First-principles data

PBEsol gives Rh2 Si3 Y3 (space group Cmcm, no. 63) (structure optimized with r2SCAN, axes chosen so that c > b > a) a Sharvin conductance per unit area through the (111) plane of 0.322 ×10¹⁵ S/m².

r²SCAN + SOC gives Cu2 Li1 Sn1 (space group P6_3/mmc, no. 194) (relaxed using the r2SCAN functional) a Sharvin conductance per unit area through the (0001) plane of 0.587 ×10¹⁵ S/m², a Sharvin conductance per unit area through the (10-10) plane of 0.537 ×10¹⁵ S/m², a Sharvin conductance per unit area through the (11-20) plane of 0.536 ×10¹⁵ S/m² and a Sharvin conductance per unit area through the (10-11) plane of 0.553 ×10¹⁵ S/m².

r2SCAN predicts that Mg2Cu (space group Fddd) (with a the shortest axis and c the longest) (remark: not checked against measurements) has a Sharvin conductance per unit area through the (001) plane of 0.478 ×10¹⁵ S/m², a Sharvin conductance per unit area through the (100) plane of 0.591 ×10¹⁵ S/m², a Sharvin conductance per unit area through the (010) plane of 0.533 ×10¹⁵ S/m², a Sharvin conductance per unit area through the (110) plane of 0.569 ×10¹⁵ S/m², a Sharvin conductance per unit area through the (101) plane of 0.585 ×10¹⁵ S/m² and a Sharvin conductance per unit area through the (011) plane of 0.518 ×10¹⁵ S/m².

LAK gives I2 La2 P1 (space group P-3m1, no. 164) (relaxed using the r2SCAN functional) (remark: without dispersion, so weakly bound layers or chains may lie too far apart) a Sharvin conductance per unit area through the (0001) plane of 0.0288 ×10¹⁵ S/m², a Sharvin conductance per unit area through the (10-10) plane of 0.248 ×10¹⁵ S/m², a Sharvin conductance per unit area through the (11-20) plane of 0.252 ×10¹⁵ S/m² and a Sharvin conductance per unit area through the (10-11) plane of 0.236 ×10¹⁵ S/m².

HSE06 gives TiCr2 (space group Fd-3m) (r2SCAN structure) a Sharvin conductance per unit area through the (001) plane of 0.538 ×10¹⁵ S/m², a Sharvin conductance per unit area through the (110) plane of 0.555 ×10¹⁵ S/m² and a Sharvin conductance per unit area through the (111) plane of 0.558 ×10¹⁵ S/m².

r²SCAN + SOC predicts that Li2IrIn (space group F-43m) (r2SCAN structure) has a Sharvin conductance per unit area through the (001) plane of 0.644 ×10¹⁵ S/m², a Sharvin conductance per unit area through the (110) plane of 0.625 ×10¹⁵ S/m² and a Sharvin conductance per unit area through the (111) plane of 0.620 ×10¹⁵ S/m².

HSE06 gives Co1 In5 Y1 (space group P4/mmm, no. 123) (relaxed using the r2SCAN functional) a Sharvin conductance per unit area through the (001) plane of 0.309 ×10¹⁵ S/m², a Sharvin conductance per unit area through the (100) plane of 0.415 ×10¹⁵ S/m², a Sharvin conductance per unit area through the (110) plane of 0.449 ×10¹⁵ S/m², a Sharvin conductance per unit area through the (101) plane of 0.404 ×10¹⁵ S/m² and a Sharvin conductance per unit area through the (111) plane of 0.428 ×10¹⁵ S/m².

r2SCAN predicts that TaNiP2 (space group Pnma) (r2SCAN structure, axes b < a < c) has a Sharvin conductance per unit area through the (001) plane of 0.235 ×10¹⁵ S/m², a Sharvin conductance per unit area through the (100) plane of 0.319 ×10¹⁵ S/m², a Sharvin conductance per unit area through the (010) plane of 0.296 ×10¹⁵ S/m², a Sharvin conductance per unit area through the (110) plane of 0.305 ×10¹⁵ S/m², a Sharvin conductance per unit area through the (101) plane of 0.314 ×10¹⁵ S/m² and a Sharvin conductance per unit area through the (011) plane of 0.293 ×10¹⁵ S/m².